## VMnBC [Cmcm]
r2SCAN results
density ρ: 6.19 g/cm^3
decomposition energy ΔE_d (compound minus competing phases): 21 meV atom⁻¹
E_coh: 5.94 eV/atom
total DOS at the Fermi energy: 0.37 per eV per atom

## Tm2In [I4/mcm]
r2SCAN results
density ρ: 8.77 g/cm^3
decomposition energy ΔE_d (compound minus competing phases): 110 meV atom⁻¹
total DOS at the Fermi energy: 0.89 per eV per atom